DFT results

LAK on r2SCAN geometries run on melt-quenched amorphous InGaZnO4 (quench rate 270 K/ps), O atom (bonded to 1 In and 2 Ga; 3.75 Å from the defect) at interstitial H (charge -1; as a hydroxyl; nearest metals Zn at 2.5 Å, In at 2.7 Å, Ga at 2.9 Å, In at 3.0 Å and In at 3.0 Å) (remark: such values missed their lab check; a learned potential made the glass; it may ionize in a larger cell; metals trap two of the electrons, and in HSE06 such forms are almost never as stable as charge +1) finished: C_Q(¹⁷O) = 4.46 MHz